Simulation summary

A (001) slab of tetragonal lanthanum niobate (11.7 Å thick layer) was studied in PBE, where its E_surf equals 0.62 J/m².
Within vdW-DF2, a (001) slab of TaSTe (I-4m2) (15.7 Å thick layer) is found to have a work function Φ of 4.89 eV.
Substitutional Mo on the vanadium site (Mo_V) in calcium metavanadate (CaV2O6) (C2/m) (Mo doping level: 25%) was studied in HSE06, where its calculated largest gap near EF equals 3.255 eV, its calculated energy of the lowest unoccupied state relative to the highest occupied state equals 0.854 eV, its net spin magnetization integrated over the cell equals 1 μB and its maximum spin magnetic moment on a single atom equals 0.662 μB.
Within PBE0@PBE, a (001) slab of GeSiO4 (P21) (14.1 Å thick layer) is found to have an ionization potential of 9.91 eV.